Calculated properties

formula & symmetry & functional & remark & alloy formation enthalpy from the P-4m2 parent compounds Zr2NiPtGe2 and Hf2NiPtGe2 [meV atom⁻¹] \\
\hline
tetragonal Hf2Zr4Ni3Pt3Ge6 & No. 115 & DFT-PBE & doubtful: it includes the strain energy of another functional's geometry & -0.699 \\